Task: estimate the ωB97M-V/SMD//B3LYP-D4 with no outer waters result for the aqueous [TiF3(H2O)3]⁺ ion (distorted octahedral, singlet).
Answer: intrinsic atomic orbital partial charge on titanium 1.69 e, average F ligand charge (IAO) -0.45 e, average IAO charge per water ligand 0.22 e and most positive IAO partial charge among the hydrogen atoms 0.454 e